PBEsol run on Ag2PdSn [Pmmn] finished: density = 10.66 g/cm3, ⟨d_NN⟩ = 2.793 angstrom, unit cell dimension a = 4.675 angstrom, lattice constant b = 5.640 angstrom, c-axis lattice parameter = 5.207 angstrom, mean bond length between the Pd site and its 12 nearest neighbours = 2.899 angstrom
PBE run on La2AgZnSb4 [P-4m2] finished: density = 7.299 g/cm3, ⟨d_NN⟩ = 3.055 angstrom, unit cell dimension a = 4.464 angstrom, c-axis lattice parameter = 10.71 angstrom, mean bond length between the Zn site and its 8 nearest neighbours = 3.012 angstrom
PBE run on rutile HfO2 [P42/mnm] finished: density = 9.040 g/cm3, ⟨d_NN⟩ = 2.106 angstrom, unit cell dimension a = 4.885 angstrom, c-axis lattice parameter = 3.241 angstrom [lab value: HfO2 (phase not stated): density 10 g/cm³]
PBEsol run on ZrSn3O8 [P2] finished: density = 6.595 g/cm3, ⟨d_NN⟩ = 2.041 angstrom, unit cell dimension a = 4.846 angstrom, lattice constant b = 5.717 angstrom, c-axis lattice parameter = 5.230 angstrom, conventional unit cell angle β = 91.24 °
PBE+D3(BJ) run on TaReS2Te2 [P-6m2] finished: density = 9.523 g/cm3, ⟨d_NN⟩ = 2.588 angstrom, unit cell dimension a = 3.331 angstrom, c-axis lattice parameter = 12.46 angstrom, mean bond length between the Ta site and its 6 nearest neighbours = 2.474 angstrom
PBEsol run on BaSnN2C2S2Cl2 [Pm] finished: density = 3.452 g/cm3, ⟨d_NN⟩ = 1.900 angstrom, unit cell dimension a = 5.779 angstrom, lattice constant b = 4.342 angstrom, c-axis lattice parameter = 8.634 angstrom, conventional unit cell angle β = 100.3 °
PBEsol run on TiW3Al2C2 [P-3m1], P-3m1 order with 0% unlike pairs finished: density = 10.68 g/cm3, ⟨d_NN⟩ = 2.272 angstrom, unit cell dimension a = 2.995 angstrom, c-axis lattice parameter = 27.13 angstrom
PBEsol run on In2Ga2Al3Sb7 [I-4m2] finished: density = 5.059 g/cm3, ⟨d_NN⟩ = 2.689 angstrom, unit cell dimension a = 4.424 angstrom, c-axis lattice parameter = 43.68 angstrom, mean bond length between the Sb site and its 4 nearest neighbours = 2.708 angstrom
PBEsol run on Ta2TiC3 [I4/mmm] finished: density = 11.57 g/cm3, ⟨d_NN⟩ = 2.165 angstrom, unit cell dimension a = 3.114 angstrom, c-axis lattice parameter = 13.19 angstrom, mean bond length between the Ti site and its 6 nearest neighbours = 2.194 angstrom
PBE run on Sn3TlN [Pm-3m] finished: density = 8.075 g/cm3, ⟨d_NN⟩ = 2.657 angstrom, unit cell dimension a = 4.907 angstrom, mean bond length between the Sn site and its 2 nearest neighbours = 2.453 angstrom
r²SCAN run on Ni3AlC [Pm-3m] finished: density = 6.825 g/cm3, ⟨d_NN⟩ = 2.025 angstrom, unit cell dimension a = 3.740 angstrom, mean bond length between the Ni site and its 2 nearest neighbours = 1.870 angstrom
r²SCAN run on ZrNbN2 [Pmmn] finished: density = 7.785 g/cm3, ⟨d_NN⟩ = 2.232 angstrom
PBE run on InGaPBi [R3m] finished: density = 5.930 g/cm3, ⟨d_NN⟩ = 2.538 angstrom, unit cell dimension a = 4.378 angstrom, c-axis lattice parameter = 21.48 angstrom, mean bond length between the Bi site and its 4 nearest neighbours = 2.784 angstrom
PBEsol run on ScYAlN3 [P3m1] finished: density = 3.975 g/cm3, ⟨d_NN⟩ = 2.026 angstrom, unit cell dimension a = 3.398 angstrom, c-axis lattice parameter = 8.475 angstrom, mean bond length between the Y site and its 4 nearest neighbours = 2.201 angstrom
PBE run on rock-salt aluminum antimonide, at 0.5 GPa finished: density = 5.220 g/cm3, ⟨d_NN⟩ = 2.871 angstrom, min. NN distance for Al = 2.871 angstrom [lab value: AlSb (F-43m) at ambient pressure: density 4.26 g/cm³ (300 K)]
PBE run on Zr2CN [P4/mmm] finished: density = 6.870 g/cm3, ⟨d_NN⟩ = 2.327 angstrom, unit cell dimension a = 3.290 angstrom, c-axis lattice parameter = 4.654 angstrom, mean bond length between the Zr site and its 6 nearest neighbours = 2.327 angstrom